DFT results

r2SCAN run on BaRh2Sb2 (space group #139) finished: magnetization M = 0.00 μB/atom
r2SCAN run on calcium bichromate (CaCr2O7) (space group #4) finished: magnetization M = 0.00 μB/atom
r2SCAN run on Ba4PbBi2SbO12 (space group #148) finished: magnetization M = 0.00 μB/atom
r2SCAN run on AgAl3As2Se2 (space group #115) finished: magnetization M = 0.00 μB/atom